First-principles data

When interstitial oxygen just below the silicon-terminated (011) surface of IrSi (axes b < a < c, the most weakly bound atom of an adsorbed layer of 10.2 O atoms/nm² (8 per cell), with the others left on the surface, most stable site 2.15 to 4.3 Å deep) is calculated with rev-vdW-DF2 (remark: the layer reconstructs the surface, and other reconstructions may be lower), the z(O) − z(top atoms of clean surface) is -4.55 Å, the shortest d(O–Si) is 1.68 Å, the shortest d(O–Ir) is 2.04 Å, the distance from O to its nearest O neighbor in the adlayer is 5.24 Å and the Bader effective charge of O is -1.52 e.
We ran rev-vdW-DF2 on subsurface interstitial O under the Al-terminated Al3Ta(110) surface (1.4 O atoms/nm², most stable site 2.15 to 5 Å deep) and found that its z(O) − z(top atoms of clean surface) is -3.83 Å, its shortest d(O–Al) is 1.95 Å, its shortest d(O–Ta) is 2.11 Å and its Bader effective charge of O is -1.84 e.
We ran rev-vdW-DF2 on the transition state for diffusion of O into the Ti(0001) surface (1.9 O atoms/nm², between its most stable site on the surface and that up to 2.15 Å deep) (remark: magnetic, but relaxed without spin) and found that its z(O) − z(top atoms of clean surface) is -0.24 Å, its shortest d(O–Ti) is 1.93 Å and its Bader effective charge of O is -1.37 e.
We ran rev-vdW-DF2 on the transition state for diffusion of O into the TiN(100) surface (the most weakly bound atom of an adsorbed layer of 5.6 O atoms/nm² (4 per cell), with the others left on the surface, between its most stable site up to 2.15 Å deep and that 2.15 to 4.3 Å deep) (remark: the saddle leads to a state with a displaced host atom) and found that its z(O) − z(top atoms of clean surface) is -0.60 Å, its shortest d(O–Ti) is 1.83 Å, its distance from O to its nearest O neighbor in the adlayer is 3.16 Å and its Bader effective charge of O is -1.12 e.
When the transition state for diffusion of O into the Si/Ti-terminated C54-TiSi2(131) surface (axes a < b < c, the most weakly bound atom of an adsorbed layer of 5.4 O atoms/nm² (4 per cell), with the others left on the surface, between its most stable site on the surface and that up to 2.15 Å deep) is calculated with rev-vdW-DF2 (remark: the saddle leads to a state with another adatom moved), the z(O) − z(top atoms of clean surface) is -0.47 Å, the shortest d(O–Si) is 1.75 Å, the shortest d(O–Ti) is 1.97 Å, the distance from O to its nearest O neighbor in the adlayer is 2.58 Å and the Bader effective charge of O is -1.49 e.